First-principles data

NaMg2AlS4 in I-42m / r²SCAN+D3(BJ) / static dielectric constant ε_0: 6
Y2Se3 in R-3c, on the lattice of La2Se3 / r2SCAN meta-GGA / static dielectric constant ε_0: 25
Sc4Se3STe2 in C2, (010)-plane biaxial strain: +1% / DFT (PBEsol) (remark: doubtful) / static dielectric constant ε_0: 24
Li2BaCaAs2 in P-3m1 / DFT (PBEsol) (remark: doubtful) / static dielectric constant ε_0: 27
Sr4SSe3 in Pmmm / r2SCAN meta-GGA / static dielectric constant ε_0: 11
xenotime-type LuPO4, under an applied pressure of 6 GPa / r2SCAN meta-GGA / static dielectric constant ε_0: 8
Na3TeO4Cl in P-43m / DFT (PBEsol) / static dielectric constant ε_0: 8
CaO, (111)-plane biaxial strain: -1.6% / r²SCAN+D3(BJ)-ATM / static dielectric constant ε_0: 13; vs experiment: unstrained CaO (Fm-3m): static permittivity = 11.8 (283 K, at 2 MHz)
Ca6SeTe3S2 in C2 / DFT (PBEsol) / static dielectric constant ε_0: 14
CuAl2Se3I in Cm / r2SCAN meta-GGA / static dielectric constant ε_0: 8
CsI2 in C2/m / r2SCAN meta-GGA / static dielectric constant ε_0: 11
MgO2 in Pa-3 / r²SCAN+D3(BJ)-ATM / static dielectric constant ε_0: 6